Calculated properties

At the HSE06 level, an O vacancy with added 2 H near the interface of Al2O3 on GaN(0001) (0.8 Å into the amorphous Al2O3 from interface 1, the Ga face, (0001), of GaN against Al2O3) (remark: one site in one model; a lower structure may be missing; the passivant doesn't stay bonded at the defect; a nearby site is lower; a lower state of another sort isn't counted; not checked against measurements) shows a binding energy w.r.t. 2 gas-phase H atoms (positive when bound), Fermi level at the valence band edge of GaN of 6.63 eV. According to HSE06, nitrogen substituting for oxygen near the interface of amorphous Al2O3 on amorphous InGa3Zn2O8 (1.8 Å from interface 1 in a-Al2O3, coordinated by 2 Al and 1 Ga) (remark: one site in one model) has a total spin magnetisation in charge state +3 of 0.00 μB, a closest-neighbor bond length of the N atom, to O, charge state +3 of 1.206 Å and an atomic charge of N in the intrinsic atomic orbital basis, charge state +3 of -0.08 e. According to HISS, an O vacancy near the interface of La-doped HfO2/SiO2 on Si(001) (4.8 Å into the amorphous HfO2 from interface 2, the first interface of SiO2 with HfO2, total charge 0, reaction: the O vacancy + H2 → 2 H on its cations) (remark: one path at one site in one model; not checked against measurements) has a transition-state energy, ETS, with the bare neutral site and H2 in the gas phase as the energy zero of 0.31 eV and a final-state energy relative to the isolated neutral site and gas-phase H2 of -2.24 eV. According to LAK with a full core hole on r2SCAN geometries, an O atom (neighbours Ga at 1.84 Å (which has 4 O), Ga at 1.86 Å (4 O), Ga at 2.16 Å (5 O), Zn at 2.29 Å (5 O)) in amorphous gallium zinc oxide with an atomic Ga:Zn ratio of 5:1 (pristine, quenched model 2, 1 eV broadening, energies calibrated against the measured ZnO peak) (remark: such values missed their lab check; a learned potential made the glass) has an O K-edge XANES onset energy at σ = 0.25 Mb of 532.83 eV, a center of gravity of the O K-edge absorption from 528 to 548 eV of 538.49 eV, an O K-edge XAS peak position (1st of 2 peaks) of 534.8 eV and an energy position of oxygen K-edge XANES peak 2 of 2 of 541.3 eV. At the r²SCAN level, B at the (20-21)[1-210] symmetric tilt grain boundary in hcp Ru (interstitial, 1.39 solute atoms per nm²) shows a nearest-neighbour B–Ru spacing (minimum) of 2.07 Å, a net atomic charge of the B solute from Bader analysis of -0.11 e and a solute-induced expansion normal to the boundary (relative to the clean boundary) of 0.07 Å. According to harmonic transition-state theory on optB88-vdW//rev-vdW-DF2, the reaction Si2H6* → 2 SiH3* on Si-terminated tetragonal MoSi2(112) precovered with 6.5 Br per nm² (1.24 nm² cell) (remark: the same calculation in rev-vdW-DF2 missed its lab check on clean surfaces' barriers; the surface itself rearranges; the layer rearranges into a higher form than its reference, and a lower one may exist; the layer has a lower arrangement that the search missed; DFT didn't follow the whole path) has a log₁₀(k_−1/s⁻¹), reverse step, per site with θ = 1 for each reacting adsorbate, T = 300 °C of -3.1. At the r2SCAN ΔSCF on r2SCAN+rVV10 geometries level, a W atom (in F4W; bonded to 4 F, and to Al of the surface) of the adsorbed product of the step WF5* → WF4* + F* (earlier: WF6 dissociates at its bond to F) on clean (111) surface of aluminum (coverage 0.91 × 10¹⁴ cm⁻²) (remark: its lab check passed, but had no case like this; not fully relaxed in its magnetic state; may be in another magnetic state; its calibration, in a metal, may not carry over; the product may have lower forms; less sure for a transition metal in a compound) shows a W 4f7/2 core-level binding energy relative to EF (calibrated against one experimental peak) of 31.90 eV. At the r²SCAN level, an O atom (bonded to 3 Ga; 3.87 Å from the defect) at an O vacancy (charge +2; the missing O was bonded to 3 Ga; nearest metals Ga at 2.1 Å, Ga at 2.2 Å, Ga at 3.0 Å, Ga at 3.1 Å and Ga at 3.3 Å) in a-Ga2O3 (remark: not checked against measurements; a learned potential made the glass; without the cell's charged background, about 0.2 eV higher per unit of positive charge; with the core hole its sign may differ) shows an O 1s binding energy shift without final-state effects, relative to the O average in the defect-free film of 0.60 eV and a defect-induced initial-state shift in the O 1s binding energy of the same atom of 0.42 eV. According to r²SCAN, the point defect Li(Ti) in B2 Ti1 (space group P6/mmm) (remark: not checked against measurements; may not be converged with the cell's size) has a defect formation energy of dissolved Li, chemical potentials fixed by bulk Li and bulk Ti of 3.07 eV. According to vdW-DF2, Ti(NMe2)4 adsorbed on bare θ-TaN(0001), ending in Ta (molecularly adsorbed at 1.12 per nm²) (remark: the surface is metastable, as it has a lower form; at best metastable, as a reacted form is lower in r2SCAN+rVV10) has a d_min(N_ads-Ta_surf) of 2.35 Å. According to optB88-vdW on rev-vdW-DF2 geometries, an ordered monolayer of the carboxylic acid C19H38O2 (R-COOH → RCOO* + ½ H2, R = octadecyl) on bare Pt(111) (3.75 molecules per nm², 1 per cell) (remark: this kind of calculation missed its lab check; such changes were mostly too negative; noisy by about 0.05 eV) has a work function change upon coating of -1.77 eV. At the rev-vdW-DF2 level, IrO(chd) adsorbed on Ir(100) (chd: 1,3-cyclohexadiene) (remark: this method missed its lab check) shows an E_f (vs. Ir(s), CH4(g), H2O(g), H2(g)) of 5.02 eV. At the PBEsol on HSE06 geometries level, the (Ga(Zr) + Ti(Zr)) complex in monoclinic ZrO2 (charge 0, spin 1/2, about C1 symmetry, nucleus: O with 1 Ti at 2.08 Å and 3 Zr at 2.19 to 2.38 Å, 2.47 Å from the atom with the most spin) (remark: a lower, rearranged state exists; the sign means little, as η is near 1) shows a CQ(¹⁷O) of -1.98 MHz. At the r2SCAN+rVV10 level, the reaction Si-O + HCl → Si-Cl + H-O of one molecule with one Si-O bond in densified non-crystalline SiO2 (before reaction, molecule adjacent to a single bond of length 1.64 Å selected for low TS energy, target Si bound to 4 O, departing O bound to 2 Si with a bond angle of 133°) (remark: the glass is a bond-switching model) shows a Si–O distance for the scissile bond (attacked to departing atom) of 1.66 Å, a distance of the molecule's chlorine atom from the attacked silicon atom of 3.16 Å, a d(Cl_molecule–H_transferred) of 1.29 Å and a distance d(O–H) between the leaving and transferred atoms of 1.87 Å. At the HISS level, V_O near the interfaces of a Hf0.5Zr0.5O2/SiO2 bilayer on Si(001) (0.9 Å into the amorphous SiO2 from interface 2, the first interface of SiO2 with Hf0.5Zr0.5O2, at a site bonded to 1 Si + 1 Zr, Fermi level at the VBM of Si, against O2 molecules) (remark: one site in one model; includes a wider rearrangement of the stack; not checked against measurements) shows a ΔHf (q = +2) of 2.17 eV. At the transition-state theory on rev-vdW-DF2//r2SCAN+rVV10 level, the reaction O-InMe2* + OH → O-InMe(OH)* + Me (ligand's substitution by a radical; following O-H* + InMe3 → O-InMe2* + CH4; the grafted In is bonded to one O and one OH of the surface) on hydroxylated bixbyite In2O3(111) surface with a bridging OH density of 3.4 nm⁻² (1.78 nm² surface cell) (remark: not checked against measurements; a barrierless path may exist; a lower path may exist; the surface has already gained unpaired spins) shows a log10 of the rate constant in s⁻¹ from the adsorbed state at 100 °C of 11.8, a log10 of the rate constant in s⁻¹ from the adsorbed state at 200 °C of 12.0, a log10 of the rate constant in s⁻¹ from the adsorbed state at 300 °C of 12.2 and a log10 of the rate constant in s⁻¹ from the adsorbed state at 400 °C of 12.2. At the r²SCAN level, the point defect Cu(C) in zinc-blende SiC (neutral defect with 3 unpaired electrons) shows a distance of the copper atom from its nominal lattice position of 0.00 Å. According to r2SCAN+rVV10, an O atom (in O2; bonded to O, and to Si of the surface) of reacted O2 (split into O (on N) and O (on Si)) on amorphous Si3N4 slab with 4.3 F/nm² and 4.3 NH/nm² on its surface (coverage 0.86 × 10¹⁴ cm⁻²) (remark: one small patch, and a learned potential made the glass; the surface is metastable, as it has a lower form; other products may be lower) has a bond length d(O-O) of 1.59 Å, a length of the O-Si bond to the substrate of 1.65 Å and a height above the topmost non-hydrogen atom of the adsorbate-free surface of -0.5 Å. At the ωB97M-V//ωB97X-D3(BJ) level, the gas-phase ion-pair formation e⁻ + Zr(NCO)(NMe2)3 → Zr(NCO)(NMe2)2⁻ + NMe2⁺ (rearranged) + e⁻ (remark: not checked against measurements) shows a thermodynamic energy threshold E_thr at 0 K of 9.14 eV. At the LAK on r2SCAN geometries level, an O atom (bonded to 1 In, 1 Ga and 1 Zn; 3.58 Å from the defect) (the lower in coupling of 2 such) at an O vacancy (charge +2; the missing O was bonded to 2 Ga and 1 Zn; nearest metals Zn at 2.0 Å, Ga at 2.3 Å, Ga at 2.6 Å, In at 3.0 Å and Ga at 3.7 Å) in amorphous InGaZnO_x (In/Ga/Zn molar ratio 1/4/1) (remark: such values missed their lab check; a learned potential made the glass; includes a lasting rearrangement of the glass) shows a ¹⁷O quadrupolar coupling constant C_Q of 4.36 MHz. At the rev-vdW-DF2 level, the reaction CuO(Cp)* → CuO* + (Cp)* on Cu(111) (remark: this method puts whole depositions too far uphill) shows a reaction energy relative to isolated adsorbed species, without coadsorbate interactions of 0.33 eV. At the r2SCAN on r2SCAN+rVV10 geometries level, an N atom (in C4H12HfN2; bonded to 2 C and Hf) of the adsorbed product of the step Hf(NMe2)3* → Hf(NMe2)2* + NMe2* (earlier: Hf(NMe2)4 dissociates at its bond to NMe2) on bare (101) surface of anatase TiO2 (coverage 0.86 × 10¹⁴ cm⁻²) (remark: the product may have lower forms) shows a Bader atomic charge q(N) in the electronic ground state of -1.32 e, a Bader atomic charge q(N) in the core-hole final state, hole charge counted of -1.21 e and an adsorbate's uptake of Bader electrons in response to core ionisation (overstates the charge transfer) of 0.26. At the r²SCAN level, the point defect Pd(C) in diamond (C) (most stable geometry for each charge state) shows a P_min (q = +1, EF at VBM), lowest principal value of the elastic dipole tensor Pij (P > 0 for expansion) of 30.5 eV, an intermediate principal value of the elastic dipole tensor (positive = expansive) for charge state +1, Fermi level at the VBM of 30.5 eV and a P_max(q = +1, EF = E_VBM), largest eigenvalue of the elastic dipole tensor (positive = expansion) of 44.0 eV. At the rev-vdW-DF2 level, CH4 adsorbed on Al/Co-terminated CoAl(110) precovered with 7.7 CH3 per nm² (0.91 nm² cell) shows a carbon–hydrogen bond length in the adsorbate of 1.10 Å. At the HISS level, a near-interface O vacancy with N incorporated in an amorphous Al2O3/bixbyite In2O3(001) stack (at a depth of 1.2 Å in amorphous Al2O3 from interface 1) (remark: one site in one model; a lower structure may be missing; includes a wider rearrangement of the stack; not checked against measurements) shows a passivation reaction energy with respect to N2 molecules, with the Fermi level at midgap of bixbyite In2O3 (negative = exothermic) of 2.28 eV and a passivation reaction energy (negative if exothermic) from NH3, releasing 3/2 H2 (Fermi level at mid-gap of bixbyite In2O3) of 3.50 eV. At the r2SCAN+rVV10 level, the band of the umbrella of CH3 bonded to C (mixed with the wag of CH2 bonded to C and N; one mode per cell) at the reacting site after the step Ge-H* + Hf(NEtMe)4 → Ge-NEtMe* + HfH(NEtMe)3 on (2×1)-reconstructed Ge(100) surface with each dimer atom capped by a single H (cell area 1.3 nm²) (remark: not checked against measurements; the product may have lower forms) shows an IR band intensity per simulation cell (electric field along the surface normal) of 10 km/mol. According to PBE0-D3(BJ)/SMD//B3LYP-D4, the process SiH2(CH3)2 + H2O2 → SiH(OH)(CH3)2 + H2O in the aqueous phase (undissociated solutes at 1 mol L⁻¹ in pure water, no explicit solvent molecules) (remark: checked against only a few measurements) has a Gibbs free energy of reaction at 25 °C of -423.6 kJ/mol. According to binary-encounter-Bethe (BEB) theory on G0W0 levels//ωB97X-D3(BJ), gaseous SeH(hmds) (name: (bis(trimethylsilyl)amido)hydridoselenium) (remark: this method missed its lab check) has a peak electron-impact total ionization cross section (TICS) of 33.4 Å². According to r2SCAN + harmonic transition-state theory, a Si dangling bond (backed by three C) near the interface of SiO2 on the polar faces of 4H-SiC (model 3) (0.6 Å into the 4H-SiC from interface 1, the Si face, (0001), of 4H-SiC against SiO2, total charge 0, reaction: Si• + HF → Si-F + H) (remark: one path at one site in one model; the released atom ends up bonded, not free; only H's modes are counted, with one too many at the saddle; no tunnelling; not checked against measurements) has a forward H/D kinetic isotope effect at 125 °C of 3.6, a forward H/D kinetic isotope effect at 400 °C of 1.9, a H/D KIE for the reverse step at 125 °C of 2.0 and a H/D KIE for the reverse step at 400 °C of 1.4. According to B3LYP-D4/C-PCM, the third intermediate in the aqueous cleavage of the Si-O bond of SiF3-OAl(OH)3⁻ (a cluster model of a silicate of Al) by water (3 further explicit waters, in pure water, associative path; at this point: adduct) has a Si–O_LG distance (LG: leaving group) of 1.709 Å. At the r²SCAN level, a Zn atom (bonded to 4 O at 1.82 to 2.08 Å) in amorphous InGaZnO_x (In/Ga/Zn molar ratio 1/1/2) (sample 8, generated by quenching, no defect introduced) (remark: such values missed their lab check; a learned potential made the glass) shows a C_Q(⁶⁷Zn) of -24.7 MHz and a quadrupole asymmetry parameter η of 0.56. According to transition-state theory with Eckart tunneling on ωB97M-V//ωB97X-D3(BJ), the gas-phase ligand exchange InCl3 + Si(CH3)3(N(CH3)2) → In(N(CH3)2)Cl2 + SiCl(CH3)3 (remark: not checked against measurements; the pair may be trapped as a complex) has a log10 of the high-pressure-limit rate constant (cm³ molecule⁻¹ s⁻¹) at 100 °C of -20.5, a log10 of the high-pressure-limit rate constant (cm³ molecule⁻¹ s⁻¹) at 200 °C of -19.7, a log10 of the high-pressure-limit rate constant (cm³ molecule⁻¹ s⁻¹) at 300 °C of -19.1 and a log10 of the high-pressure-limit rate constant (cm³ molecule⁻¹ s⁻¹) at 400 °C of -18.7.